## Nb₃ReSe₈ in Cm, 2D sheet, 1 layer
DFT (r2SCAN) results
maximum site-projected spin moment: 0.644 μ_B

## Gd₂Si₂O₇ (gadolinium pyrosilicate) in P2₁/c, (010) surface plane, 5.5 Å film
DFT (PBEsol) results
maximum site-projected spin moment: 6.818 μ_B

## CdCoC2O6 in R-3
DFT-LDA results
maximum site-projected spin moment: 2.516 μ_B

## HfVO4 in P2/c, (010) surface, 10.2 Å film
hybrid DFT (HSE06) results
maximum site-projected spin moment: 0.837 μ_B

## NaDySe₂ in R3̄m
HISS results
maximum site-projected spin moment: 4.855 μ_B

## Cs₂Rh₂NiS₄, film with its surfaces parallel to the (110) planes, about 8 Å thick (on the ordered crystal's own axes), with Te for the outermost S
hybrid DFT (HSE06) results
maximum site-projected spin moment: 0.670 μ_B

## Y₄Al₄O₁₁ in Pm, Ca_{Y} (site 1 of 4), 1 in 8
r²SCAN+D3(BJ) results
maximum site-projected spin moment: 0.020 μ_B

## CrPS₃Te, 2D sheet
MGGAC results
maximum site-projected spin moment: 2.980 μ_B

## Ba₂CaSnSe₄ in P2/m, Ag_{Sn}, 1 in 4
r²SCAN+D3(BJ) results
maximum site-projected spin moment: 0.089 μ_B

## Ta2VO6 in P-31m, (11-20) surface, 10.3 Å film
hybrid DFT (HSE06) results
maximum site-projected spin moment: 2.625 μ_B

## orthorhombic lanthanum tantalate, Ir_{Ta}, 1 in 4
hybrid DFT (HSE06) results
remark: doubtful: two programs disagree under PBEsol
maximum site-projected spin moment: 0.944 μ_B

## NiGaAlO₄ in Imma
r²SCAN+rVV10 results
remark: not the ground state
maximum site-projected spin moment: 1.658 μ_B

## CrGeO₄(110) in I4₁md, 4.4 Å film
HSEsol results
maximum site-projected spin moment: 1.746 μ_B

## SbVO₄ in P2₁/c
DFT (r2SCAN) results
remark: not the ground state
maximum site-projected spin moment: 1.640 μ_B

## WVS₃Se in P3m1, Va_{V} (q = 0) (next to 3 S and 3 Se), 36-atom cell
HSE06+D3(BJ) results
maximum site-projected spin moment: 1.118 μ_B

## MnO2 in I4/m, (110) surface, 13.7 Å film
DFT (r2SCAN) results
remark: not the ground state
maximum site-projected spin moment: 2.691 μ_B